Calculated properties

a-InZnO (In:Zn = 1:5), O atom (bonded to 4 Zn; 2.55 Å from the defect) at an O vacancy (charge +2; the missing O was bonded to 1 In and 3 Zn; nearest metals Zn at 2.4 Å, Zn at 2.5 Å, Zn at 2.7 Å, Zn at 3.1 Å and In at 3.1 Å) by DFT-r2SCAN (remark: not checked against measurements; a learned potential made the glass; includes a lasting rearrangement of the glass; without the cell's charged background, about 0.2 eV higher per unit of positive charge; with the core hole its sign may differ) → initial-state O 1s binding-energy shift (relative to its element's mean in the defect-free film) 0.23 eV, initial-state O 1s binding-energy shift (relative to the same atom without the defect) 0.42 eV
a-InGaO (In:Ga = 1:5), O atom (bonded to 1 In and 2 Ga; 3.17 Å from the defect) at interstitial H (charge +1; as a hydroxyl; nearest metals Ga at 2.3 Å, Ga at 2.5 Å, In at 2.8 Å, Ga at 2.8 Å and In at 3.3 Å) by DFT-r2SCAN (remark: not checked against measurements; a learned potential made the glass; includes a lasting rearrangement of the glass; without the cell's charged background, about 0.2 eV higher per unit of positive charge; with the core hole its sign may differ) → initial-state O 1s binding-energy shift (relative to its element's mean in the defect-free film) 0.01 eV, initial-state O 1s binding-energy shift (relative to the same atom without the defect) 0.02 eV
a-InZnO (In:Zn = 1:2), O atom (bonded to 4 Zn; 3.44 Å from the defect) at an O vacancy holding one H (charge -1; as H on metal; the missing O was bonded to 3 Zn; nearest metals Zn at 1.7 Å, Zn at 1.7 Å, Zn at 2.8 Å, Zn at 3.1 Å and In at 3.1 Å) by DFT-r2SCAN (remark: not checked against measurements; a learned potential made the glass; it may ionize in a larger cell; metals trap two of the electrons, and in HSE06 such forms are almost never as stable as charge +1; includes a lasting rearrangement of the glass; without the cell's charged background, about 0.2 eV higher per unit of positive charge; with the core hole its sign may differ) → initial-state O 1s binding-energy shift (relative to its element's mean in the defect-free film) -0.07 eV, initial-state O 1s binding-energy shift (relative to the same atom without the defect) -0.12 eV
amorphous mixed oxide of indium, gallium and zinc in the atomic proportions 2:3:1, O atom (bonded to 2 In and 1 Ga; 2.62 Å from the defect) at interstitial H (charge -1; as H on metal; nearest metals Ga at 1.7 Å, In at 1.9 Å, Ga at 2.8 Å, Ga at 3.0 Å and Ga at 3.0 Å) by DFT-r2SCAN (remark: not checked against measurements; a learned potential made the glass; usually not the lowest form at this charge; without the cell's charged background, about 0.2 eV higher per unit of positive charge; with the core hole its sign may differ) → initial-state O 1s binding-energy shift (relative to its element's mean in the defect-free film) 0.23 eV, initial-state O 1s binding-energy shift (relative to the same atom without the defect) 0.19 eV
a-GaZnO (Ga:Zn = 5:1), O atom (bonded to 3 Ga; 3.92 Å from the defect) at an O vacancy holding two H (charge 0; as two H on metals; the missing O was bonded to 3 Ga; nearest metals Ga at 1.9 Å, Ga at 2.1 Å, Ga at 2.6 Å, Ga at 3.0 Å and Ga at 3.4 Å) by DFT-r2SCAN (remark: not checked against measurements; a learned potential made the glass; with the core hole its sign may differ) → initial-state O 1s binding-energy shift (relative to its element's mean in the defect-free film) -0.40 eV, initial-state O 1s binding-energy shift (relative to the same atom without the defect) 0.01 eV
amorphous InGaZnO4 (cooled at 3 K/ps), O atom (bonded to 2 In and 2 Zn; 2.63 Å from the defect) at an O vacancy holding two H (charge +2; as one H on metal and a hydroxyl; the missing O was bonded to 2 In and 2 Zn; nearest metals In at 2.1 Å, In at 2.1 Å, Zn at 2.2 Å, Zn at 2.5 Å and Ga at 3.4 Å) by DFT-r2SCAN (remark: not checked against measurements; a learned potential made the glass; without the cell's charged background, about 0.2 eV higher per unit of positive charge; with the core hole its sign may differ) → initial-state O 1s binding-energy shift (relative to its element's mean in the defect-free film) 0.43 eV, initial-state O 1s binding-energy shift (relative to the same atom without the defect) 0.35 eV
a-InGaO (In:Ga = 2:1), O atom (bonded to 2 In and 2 Ga; 3.93 Å from the defect) at interstitial H (charge -1; as a hydroxyl; nearest metals Ga at 2.3 Å, Ga at 2.4 Å, In at 2.6 Å, In at 2.8 Å and Ga at 3.0 Å) by DFT-r2SCAN (remark: not checked against measurements; a learned potential made the glass; it may ionize in a larger cell; metals trap two of the electrons, and in HSE06 such forms are almost never as stable as charge +1; includes a lasting rearrangement of the glass; without the cell's charged background, about 0.2 eV higher per unit of positive charge; with the core hole its sign may differ) → initial-state O 1s binding-energy shift (relative to its element's mean in the defect-free film) 0.34 eV, initial-state O 1s binding-energy shift (relative to the same atom without the defect) 0.13 eV
a-GaZnO (Ga:Zn = 2:1), O atom (bonded to 2 Ga and 1 Zn; 2.86 Å from the defect) at interstitial H (charge +1; as a hydroxyl; nearest metals Zn at 2.4 Å, Ga at 2.4 Å, Ga at 2.6 Å, Zn at 2.6 Å and Ga at 2.8 Å) by DFT-r2SCAN (remark: not checked against measurements; a learned potential made the glass; includes a lasting rearrangement of the glass; without the cell's charged background, about 0.2 eV higher per unit of positive charge; with the core hole its sign may differ) → initial-state O 1s binding-energy shift (relative to its element's mean in the defect-free film) 0.06 eV, initial-state O 1s binding-energy shift (relative to the same atom without the defect) -0.27 eV